1. Co4Ni7Pt (P-1, no. 2): DFT (r2SCAN) elastic modulus c45 -1.3 GPa, elastic modulus c46 39.0 GPa, elastic modulus c56 0.0 GPa
2. HfFe4Al8 (I4/mmm, no. 139): DFT (r2SCAN) elastic modulus c11 302 GPa, elastic modulus c12 44.0 GPa, elastic modulus c13 45.3 GPa, elastic modulus c33 315 GPa, elastic modulus c44 74.5 GPa, elastic modulus c66 84.7 GPa